First-principles data

chromium(III) tantalate (CrTaO4) in P2_1/c, #14
functional: r2SCAN+U
electron occupation of the 3d subshell per chromium atom: 4.0
DOS-weighted average of E − E_VBM over occupied Cr 3d states: -2.40 eV
electron occupation of the 5d subshell per tantalum atom: 2.3
DOS-weighted average of E − E_VBM over occupied Ta 5d states: -5.09 eV
electron occupation of the 2p subshell per oxygen atom: 4.9
DOS-weighted average of E − E_VBM over occupied O 2p states: -3.70 eV

Hf2CrFe3 in R-3m, #166
functional: r2SCAN
electron occupation of the 5d subshell per hafnium atom: 3.2
centre of gravity of the occupied Hf 5d states with respect to the Fermi energy: -2.19 eV
electron occupation of the 3d subshell per chromium atom: 5.2
centre of gravity of the occupied Cr 3d states with respect to the Fermi energy: -1.96 eV
electron occupation of the 3d subshell per iron atom: 6.7
centre of gravity of the occupied Fe 3d states with respect to the Fermi energy: -2.50 eV

SrIrZn in Imma, #74
functional: r2SCAN
electron occupation of the 5d subshell per iridium atom: 8.6
centre of gravity of the occupied Ir 5d states with respect to the Fermi energy: -2.06 eV
electron occupation of the 3d subshell per zinc atom: 10
centre of gravity of the occupied Zn 3d states with respect to the Fermi energy: -7.36 eV

C16H17NO3S2 in P-1, #2
functional: r2SCAN+rVV10
electron occupation of the 2p subshell per carbon atom: 2.7
DOS-weighted average of E − E_VBM over occupied C 2p states: -5.34 eV
electron occupation of the 1s subshell per hydrogen atom: 0.7
DOS-weighted average of E − E_VBM over occupied H 1s states: -5.64 eV
electron occupation of the 2p subshell per oxygen atom: 4.3
DOS-weighted average of E − E_VBM over occupied O 2p states: -4.56 eV

PdSiS in Pca2_1, #29
functional: r2SCAN
electron occupation of the 4d subshell per palladium atom: 9.0
DOS-weighted average of E − E_VBM over occupied Pd 4d states: -3.73 eV
electron occupation of the 3p subshell per silicon atom: 2.4
DOS-weighted average of E − E_VBM over occupied Si 3p states: -3.68 eV
electron occupation of the 3p subshell per sulfur atom: 4.6
DOS-weighted average of E − E_VBM over occupied S 3p states: -3.58 eV

K2PuHfS4 in P2/m, #10
functional: r2SCAN
electron occupation of the 3p subshell per sulfur atom: 4.8
centre of gravity of the occupied S 3p states with respect to the Fermi energy: -4.24 eV

SnWF5 in C2/c, #15
functional: r2SCAN+U
electron occupation of the 2p subshell per fluorine atom: 5.6
DOS-weighted average of E − E_VBM over occupied F 2p states: -5.23 eV

La2Ni3 in Immm
functional: r2SCAN
electron occupation of the 5d subshell per lanthanum atom: 2.5
centre of gravity of the occupied La 5d states with respect to the Fermi energy: -2.32 eV
electron occupation of the 4f subshell per lanthanum atom: 0.2
centre of gravity of the occupied La 4f states with respect to the Fermi energy: -1.70 eV
electron occupation of the 3d subshell per nickel atom: 8.8
centre of gravity of the occupied Ni 3d states with respect to the Fermi energy: -1.87 eV

Y2Au3Al4Ge in P-4m2, #115
functional: r2SCAN
electron occupation of the 4d subshell per yttrium atom: 2.1
centre of gravity of the occupied Y 4d states with respect to the Fermi energy: -2.38 eV
electron occupation of the 5d subshell per gold atom: 9.5
centre of gravity of the occupied Au 5d states with respect to the Fermi energy: -5.85 eV
electron occupation of the 3p subshell per aluminum atom: 2.4
centre of gravity of the occupied Al 3p states with respect to the Fermi energy: -3.69 eV

MgPd4Sn2 in R-3m, #166
functional: r2SCAN
electron occupation of the 4d subshell per palladium atom: 9.4
centre of gravity of the occupied Pd 4d states with respect to the Fermi energy: -3.23 eV
electron occupation of the 5s subshell per tin atom: 1.4
centre of gravity of the occupied Sn 5s states with respect to the Fermi energy: -8.09 eV
electron occupation of the 5p subshell per tin atom: 2.8
centre of gravity of the occupied Sn 5p states with respect to the Fermi energy: -3.57 eV

Sc6Cu5Ge in Immm, #71
functional: r2SCAN
electron occupation of the 4p subshell per germanium atom: 3.5
centre of gravity of the occupied Ge 4p states with respect to the Fermi energy: -2.83 eV

NaZn3(H2AsO4)(AsO4)2 in C2/c, #15
functional: r2SCAN
electron occupation of the 4p subshell per arsenic atom: 1.2
DOS-weighted average of E − E_VBM over occupied As 4p states: -4.95 eV
electron occupation of the 2p subshell per oxygen atom: 5.1
DOS-weighted average of E − E_VBM over occupied O 2p states: -2.81 eV

Tb3Zn11 in Immm, #71
functional: r2SCAN
electron occupation of the 5d subshell per terbium atom: 3.0
centre of gravity of the occupied Tb 5d states with respect to the Fermi energy: -2.15 eV
electron occupation of the 3d subshell per zinc atom: 10
centre of gravity of the occupied Zn 3d states with respect to the Fermi energy: -7.50 eV

Zr2W4Zn3C3 in C2/c, #15
functional: r2SCAN
electron occupation of the 4d subshell per zirconium atom: 3.1
centre of gravity of the occupied Zr 4d states with respect to the Fermi energy: -2.85 eV
electron occupation of the 5d subshell per tungsten atom: 5.0
centre of gravity of the occupied W 5d states with respect to the Fermi energy: -3.69 eV
electron occupation of the 3d subshell per zinc atom: 9.9
centre of gravity of the occupied Zn 3d states with respect to the Fermi energy: -7.37 eV

Pd5InSe in P4/mmm, #123
functional: r2SCAN
electron occupation of the 4p subshell per selenium atom: 4.3
centre of gravity of the occupied Se 4p states with respect to the Fermi energy: -5.59 eV

Cu8ZnIn3 in R3m, #160
functional: r2SCAN
electron occupation of the 5p subshell per indium atom: 2.6
centre of gravity of the occupied In 5p states with respect to the Fermi energy: -3.88 eV

Ti3TaRh2 in P4/mmm
functional: r2SCAN
electron occupation of the 3d subshell per titanium atom: 2.8
centre of gravity of the occupied Ti 3d states with respect to the Fermi energy: -2.23 eV
electron occupation of the 5d subshell per tantalum atom: 4.1
centre of gravity of the occupied Ta 5d states with respect to the Fermi energy: -1.85 eV
electron occupation of the 4d subshell per rhodium atom: 8.3
centre of gravity of the occupied Rh 4d states with respect to the Fermi energy: -3.53 eV

Y5Mg4Au in P4/mmm
functional: r2SCAN
electron occupation of the 4d subshell per yttrium atom: 2.4
centre of gravity of the occupied Y 4d states with respect to the Fermi energy: -1.28 eV
electron occupation of the 5d subshell per gold atom: 9.6
centre of gravity of the occupied Au 5d states with respect to the Fermi energy: -5.01 eV

BaTb2PdO5 in P4/mbm, #127
functional: r2SCAN
electron occupation of the 5p subshell per barium atom: 5.9
DOS-weighted average of E − E_VBM over occupied Ba 5p states: -11.46 eV
electron occupation of the 5d subshell per terbium atom: 1.3
DOS-weighted average of E − E_VBM over occupied Tb 5d states: -3.03 eV
electron occupation of the 4d subshell per palladium atom: 8.6
DOS-weighted average of E − E_VBM over occupied Pd 4d states: -2.42 eV

La3AgGeTe7 in P6_3, #173
functional: r2SCAN+rVV10
electron occupation of the 4d subshell per silver atom: 9.8
DOS-weighted average of E − E_VBM over occupied Ag 4d states: -4.27 eV
electron occupation of the 5d subshell per lanthanum atom: 1.9
electron occupation of the 4f subshell per lanthanum atom: 0.2
DOS-weighted average of E − E_VBM over occupied La 4f states: -1.35 eV
electron occupation of the 4s subshell per germanium atom: 1.4

Ni5Ir2Ga in Fmmm
functional: r2SCAN
electron occupation of the 4p subshell per gallium atom: 2.7
centre of gravity of the occupied Ga 4p states with respect to the Fermi energy: -4.44 eV

Li2USeS2 in C2/m, #12
functional: r2SCAN
electron occupation of the 6d subshell per uranium atom: 2.4
electron occupation of the 5f subshell per uranium atom: 2.9
centre of gravity of the occupied U 5f states with respect to the Fermi energy: -1.15 eV
electron occupation of the 4p subshell per selenium atom: 4.7
centre of gravity of the occupied Se 4p states with respect to the Fermi energy: -2.87 eV
electron occupation of the 3p subshell per sulfur atom: 4.7

Rb3TmY2O6 in C2/m, #12
functional: r2SCAN
electron occupation of the 4p subshell per rubidium atom: 5.9
DOS-weighted average of E − E_VBM over occupied Rb 4p states: -9.98 eV
electron occupation of the 5d subshell per thulium atom: 1.3
DOS-weighted average of E − E_VBM over occupied Tm 5d states: -1.58 eV
electron occupation of the 4d subshell per yttrium atom: 1.2
DOS-weighted average of E − E_VBM over occupied Y 4d states: -1.57 eV

Cu2MnGeTe2S2 in C2, #5
functional: r2SCAN
electron occupation of the 4p subshell per germanium atom: 2.3
electron occupation of the 5s subshell per tellurium atom: 1.8
DOS-weighted average of E − E_VBM over occupied Te 5s states: -11.55 eV
electron occupation of the 5p subshell per tellurium atom: 4.6
DOS-weighted average of E − E_VBM over occupied Te 5p states: -3.04 eV
electron occupation of the 3p subshell per sulfur atom: 4.8

Ba2ZnSi2 in C2/m
functional: r2SCAN
electron occupation of the 5p subshell per barium atom: 6.0
centre of gravity of the occupied Ba 5p states with respect to the Fermi energy: -13.89 eV
electron occupation of the 3d subshell per zinc atom: 10
centre of gravity of the occupied Zn 3d states with respect to the Fermi energy: -7.59 eV
electron occupation of the 3p subshell per silicon atom: 3.8
centre of gravity of the occupied Si 3p states with respect to the Fermi energy: -2.16 eV

C30H15IN9 in P1, #1
functional: r2SCAN+rVV10
electron occupation of the 5p subshell per iodine atom: 4.8
DOS-weighted average of E − E_VBM over occupied I 5p states: -2.25 eV

AgMn2PaO6 in R3, #146
functional: r2SCAN+U
electron occupation of the 5f subshell per protactinium atom: 1.5
DOS-weighted average of E − E_VBM over occupied Pa 5f states: -3.06 eV
electron occupation of the 2p subshell per oxygen atom: 4.9
DOS-weighted average of E − E_VBM over occupied O 2p states: -3.71 eV

CdScO(AsO4) in C2/c, #15
functional: r2SCAN
electron occupation of the 4p subshell per arsenic atom: 1.2
DOS-weighted average of E − E_VBM over occupied As 4p states: -5.16 eV
electron occupation of the 2p subshell per oxygen atom: 5.0
DOS-weighted average of E − E_VBM over occupied O 2p states: -2.63 eV

Y2PdGa in P21/m
functional: r2SCAN
electron occupation of the 4p subshell per gallium atom: 2.5
centre of gravity of the occupied Ga 4p states with respect to the Fermi energy: -1.74 eV

Ca2Au3 in P4/mbm, #127
functional: r2SCAN
electron occupation of the 5d subshell per gold atom: 9.8
centre of gravity of the occupied Au 5d states with respect to the Fermi energy: -4.65 eV

LaSc(PO4)2 in P-3m1
functional: r2SCAN
electron occupation of the 5d subshell per lanthanum atom: 1.0
DOS-weighted average of E − E_VBM over occupied La 5d states: -2.91 eV
electron occupation of the 4f subshell per lanthanum atom: 0.2
DOS-weighted average of E − E_VBM over occupied La 4f states: -1.77 eV
electron occupation of the 3d subshell per scandium atom: 1.1
DOS-weighted average of E − E_VBM over occupied Sc 3d states: -3.86 eV

Rb4SrCd3F12 in Im-3m
functional: r2SCAN
electron occupation of the 4p subshell per rubidium atom: 6.0
DOS-weighted average of E − E_VBM over occupied Rb 4p states: -8.39 eV
electron occupation of the 4d subshell per cadmium atom: 9.9
DOS-weighted average of E − E_VBM over occupied Cd 4d states: -5.11 eV
electron occupation of the 2p subshell per fluorine atom: 5.8
DOS-weighted average of E − E_VBM over occupied F 2p states: -1.94 eV